DFT results

## Ge₄SeTe₃ in Pm, -1.6% uniaxial strain parallel to [100]
evGW0@r²SCAN results
theoretical bandgap energy: 0.31 eV

## Mg₂Zn₄S₅Te in P3
GLLB-SC results
me*: 0.20 mₑ

## Y₂RuCo₃ in R3̄m
PET-OMat-S (machine-learned potential) results
C44: 31.66 GPa
VRH Poisson's ratio: 0.358
speed of sound (longitudinal, polycrystalline): 4.407 km/s
speed of sound (shear waves, polycrystal): 2.074 km/s
Debye temperature from elastic constants: 276.2 K

## LaTaN2O in P21/c
r2SCAN results
me*: 0.70 mₑ